{"formula": "amorphous In-Ga-Zn oxide (In:Ga:Zn = 2:1:2)", "case": "O atom (bonded to 2 Ga and 1 Zn; 3.82 Å from the defect) at interstitial H (charge +1; as a hydroxyl; nearest metals Zn at 2.5 Å, In at 2.7 Å, Zn at 2.7 Å, In at 2.8 Å and In at 3.5 Å)", "xc": "HSE06 on r2SCAN geometries", "remark": "such values missed their lab check; a learned potential made the glass; includes a lasting rearrangement of the glass", "electric quadrupole coupling constant C_Q of the O-17 nucleus [MHz]": 4.98}
{"formula": "Al(111)-supported Zn4 cluster", "case": "energetically preferred flat adsorption geometry", "xc": "r2SCAN+rVV10", "d_min(Zn-Zn) in the cluster [Å]": 2.55, "d_min(Al_surf) [Å]": 2.61, "Hirshfeld net spin population N↑ − N↓ of the cluster [μ_B]": 0.0, "binding energy of the cluster to the surface, relative to the free cluster in the same frozen geometry (positive if bound) [eV]": 4.87}
{"formula": "POF3(ads) → PF2O(ads) + F(ads) on the Pt(111) surface", "xc": "rev-vdW-DF2", "remark": "the saddle is mainly another motion than the bond's breaking", "stretched P-F bond length in the TS geometry (bond breaking) [Å]": 1.67, "magnitude of the imaginary frequency at the transition state in the rigid-slab approximation [cm-1]": 66, "q_ads(TS), net Bader charge [e]": -0.47, "change in forward activation energy on including zero-point energy [eV]": -0.04}
{"formula": "hexagonal La2O3", "case": "oxygen self-interstitial (O(i)), 0 charge state, O site with coordination number 6, point group Ci, pseudo-C2h", "xc": "RPBE at r2SCAN's lattice", "O–O bond length at the defect [Å]": 1.466}
{"formula": "4H-SiC", "case": "boron atom occupying a carbon lattice site neighboring a germanium atom occupying a silicon lattice site (B(C)–Ge(Si)), 4H, charge state 0, S = 1/2, hexagonal Si and quasi-cubic C sites, approximately C1 symmetry", "xc": "HSE06", "total net spin on boron atoms [electrons]": 0.31, "total net spin on carbon atoms [electrons]": 0.49, "total net spin on germanium atoms [electrons]": 0.07, "total net spin on silicon atoms [electrons]": 0.13}
{"formula": "amorphous indium gallium zinc oxide with an atomic ratio of In:Ga:Zn = 2:3:1", "case": "O atom (bonded to 2 In and 1 Ga; 3.83 Å from the defect) at an O vacancy holding one H (charge -1; as H on metal; the missing O was bonded to 3 In; nearest metals In at 1.8 Å, In at 2.3 Å, In at 2.5 Å, Zn at 2.9 Å and Ga at 3.0 Å)", "xc": "HSE06 on r2SCAN geometries", "remark": "such values missed their lab check; a learned potential made the glass; metals trap two of the electrons, and in HSE06 such forms are almost never as stable as charge +1", "electric quadrupole coupling constant C_Q of the O-17 nucleus [MHz]": 5.30}
{"formula": "La,Ta-codoped polar orthorhombic ZrO2 (Pca2₁) with 6.25% La and 6.25% Ta on the cation sites", "case": "-2% biaxially strained (001) film, disorder represented by a single Zr28La2Ta2O64 SQS, concerted polarization flip via Pbcm as the oxygens pass between cations from one side of their plane to the other", "xc": "r2SCAN", "remark": "not checked against measurements", "energy barrier for polarization reversal [meV per formula unit]": 113.0, "energy of the switched state relative to the initial state, with the dopant sites unchanged [meV per formula unit]": -0.1, "spontaneous polarization Ps (half the switched charge along c) [μC/cm2]": 67.2}
{"formula": "hydrogen transfer from adsorbed Ta(CH3)2(NH)Cl2 to the N-terminated ε-TaN(10-11) surface to form adsorbed Ta(CH3)2NCl2", "xc": "rev-vdW-DF2", "remark": "this method puts whole depositions too far uphill", "energy of reaction with all species adsorbed separately [eV]": -0.91}
{"formula": "O(2×2)/Ru(0001) surface with hcp-site O at 1/4 ML coverage", "case": "C atom (in C8H20N2Si; bonded to 3 H and C; one of 4 alike) of reacted SiH2(NEt2)2 (split into C8H20N2Si (on O and Ru) and 2 × H (on Ru)), at a coverage of 0.57/nm²", "xc": "RPBE ΔSCF on r2SCAN+rVV10 geometries", "remark": "not checked against measurements; other products may be lower", "core-level C 1s binding-energy shift (relative to C bonded to 3 H and C in gaseous SiH2(NEt2)2, after adding the adsorbate-free surface's work function) [eV]": -0.27}
{"formula": "diffusion of the pair of substitutional Co and a vacancy on Si sites in bulk C54 TiSi2", "xc": "RPBE", "remark": "not checked against measurements", "migration energy (Em) [eV]": 0.75}
{"formula": "freestanding (110)-oriented rutile SnO2 (P42/mnm) film 6 cation layers thick", "case": "unpassivated slab, 2×1 in-plane supercell, 1 Ge in place of Sn per 43 Å², dopants in the outermost cation plane", "xc": "LDA on r2SCAN+rVV10 geometries", "remark": "not checked against measurements", "solution energy (taking up rutile GeO2 and giving off rutile SnO2) [eV per Ge]": 0.519, "change in the vacuum level difference across the slab relative to the undoped slab (surface closer to the dopants minus surface farther away) [eV]": 0.21}
{"formula": "Cl-covered RuAl(110) (4.0 Cl/nm² on the terrace)", "case": "etch step *RuCl3 + *Cl → RuCl4(g) (the Ru is an adatom, and takes Cl from the terrace), simulation cell with a 1.00 nm² cross-section parallel to the surface", "xc": "r2SCAN+rVV10", "remark": "a structure isn't fully relaxed; r2SCAN+rVV10's magnetism here may be an artefact; the open-shell product is less sure", "ZPVE correction to the reaction energy to the isolated products [eV]": -0.06}
{"formula": "ZB InP", "case": "copper atom occupying an indium lattice site (Cu(In)), N↑ − N↓ equivalent to 1 μB at q = -1 and 0 μB at q = -2", "xc": "DD-r2SCAN", "remark": "such values missed their lab check", "PL FWHM (0 K, electron capture, initial charge -1) [eV]": 0.12, "emission linewidth at 0 K for hole capture by the -2 charge state [eV]": 0.11}
{"formula": "the reaction HCOOH* → HCOO* + H* on Rh(100)", "xc": "r2SCAN+rVV10//rev-vdW-DF2", "remark": "the same calculation in rev-vdW-DF2 missed its lab check", "ETS − EIS, with the adsorbed reactant as initial state [eV]": 0.41, "Ea,app (from the gas-phase reactant) [eV]": -0.57}
{"formula": "N on O's site near the interface of Al2O3 on Al0.25Ga0.75N(0001)", "case": "1.0 Å into the amorphous Al2O3 from interface 1, the Ga face, (0001), of Al0.25Ga0.75N against Al2O3, at a site bonded to 2 Al + 1 Ga", "xc": "HISS", "remark": "one site in one model; a metastable level in HSE06; includes a wider rearrangement of the stack; not converged with the cell's size; the same calculation in HSE06 missed its lab check", "ε(+2/+1) − E_VBM, Al0.25Ga0.75N [eV]": 2.01}
{"formula": "tetragonal MoB", "case": "single-crystalline, (100) top surface, I ∥ [010], specularity parameter p = 0 at all surfaces", "xc": "r2SCAN + a Boltzmann size-effect model", "remark": "not checked against measurements; its bulk resistivity comes from a calculation that missed its lab check", "resistivity of a 5 nm wide square wire at 295 K [uOhm cm]": 30.1, "resistivity of a 10 nm wide square wire at 295 K [uOhm cm]": 20.9, "resistivity of a 20 nm wide square wire at 295 K [uOhm cm]": 16.2}
{"formula": "amorphous indium gallium zinc oxide with an atomic ratio of In:Ga:Zn = 3:1:1", "case": "In atom (bonded to 5 O; 3.69 Å from the defect) at an O vacancy holding one H (charge -1; as H on metal; the missing O was bonded to 2 In and 2 Zn; nearest metals Zn at 1.9 Å, In at 2.2 Å, In at 2.3 Å, Zn at 2.3 Å and Zn at 3.0 Å)", "xc": "r2SCAN", "remark": "such values missed their lab check, which had only other elements; a learned potential made the glass; it may ionize in a larger cell; metals trap two of the electrons, and in HSE06 such forms are almost never as stable as charge +1", "¹¹⁵In quadrupolar coupling constant C_Q [MHz]": 148, "EFG tensor asymmetry": 0.38}
{"formula": "wurtzite AlN", "sg": "P6_3mc", "case": "manganese atom occupying an aluminum lattice site (Mn(Al)), N↑ − N↓ equivalent to 3 μB at q = +1 and 4 μB at q = 0", "xc": "DD-r2SCAN", "remark": "from an extrapolated curve; such barriers missed their lab check, and real ones can be far lower", "hole capture barrier Eb (classical, CCD, initial charge state q = 0) [eV]": 0.32}
{"formula": "gas-phase reaction SiHCl3 + CH3CH2OH → SiCl3OCH2CH3 + H2", "xc": "transition-state theory with Eckart tunneling on CCSD(T)//ωB97X-D3(BJ)", "remark": "the same calculation in ωB97M-V missed its lab check on rates", "log10 k_HPL at 100 °C (k in cm³/molecule/s)": -31.2, "log10 k_HPL at 200 °C (k in cm³/molecule/s)": -27.9, "log10 k_HPL at 300 °C (k in cm³/molecule/s)": -25.7, "log10 k_HPL at 400 °C (k in cm³/molecule/s)": -24.1}
{"formula": "fluorinated monoclinic HfO2(-111), with 18.3 F per nm²", "case": "one impact of a neutral 50 eV Kr atom, incident along the normal, on a line that passes 1.14 Å from F 1.0 Å above the top and 1.30 Å from Hf 0.5 Å below the top, slab at 0 K", "xc": "r2SCAN molecular dynamics", "remark": "one trajectory, not a mean", "maximum F recoil energy in the slab [eV]": 7.30}
{"formula": "elementary step SiH2I2* → SiHI2* + H* over Ni/Si-terminated NiSi(111) with 7.8 Ni adatoms per nm²", "case": "1.16 nm² of surface per periodic cell", "xc": "RPBE//rev-vdW-DF2", "remark": "the surface itself rearranges; an adsorbate has partly split; an adsorbed state may be short-lived; it may split as it lands; the path may rise further; only an estimate, as no saddle converged; further bonds break past the saddle; the top lies below the separated reactants or products", "ETS − EIS, with the adsorbed reactant as initial state [eV]": 0.02}
{"formula": "α-Al2O3", "sg": "R-3c", "case": "nickel atom occupying an aluminum lattice site (Ni(Al)), charge -1, spin 1, about C3 symmetry, nucleus: Ni with 6 O at 1.98 to 2.07 Å, part of the defect and with the most spin", "xc": "r2SCAN on HSE06 geometries", "remark": "transition-metal guests' couplings missed their lab check; much of the isotropic part may be the PAW potential's error; the orbital term is left out, and may be large", "⁶¹Ni isotropic hyperfine coupling constant a_iso [MHz]": 64.6}
{"formula": "rutile TiO2", "sg": "P42/mnm", "case": "Ga on Ti's site next to interstitial H, charge -1, spin 1/2, about C1 symmetry, nucleus: Ga with 6 O at 1.94 to 2.03 Å, part of the defect, 3.5 Å from the atom with the most spin", "xc": "HSE06", "nuclear quadrupole coupling constant (NQCC) of gallium-69 [MHz]": -9.99, "asymmetry parameter of the electric-field-gradient (EFG) tensor": 0.46, "site spin magnetisation (Voronoi-cell integration) [electrons]": 0.000}
{"formula": "arsenic on the gallium site near the HfO2/GaAs(110) interface", "case": "7.1 Å into GaAs from interface 2, lower (110) face of GaAs against HfO2, site bonded to 4 As", "xc": "HSE06", "remark": "one site in one model; this method missed its lab check", "defect level (+1/0) above EV of a-HfO2 [eV]": 3.94, "(+1/0) charge transition level below the CBM of amorphous HfO2 [eV]": 1.61}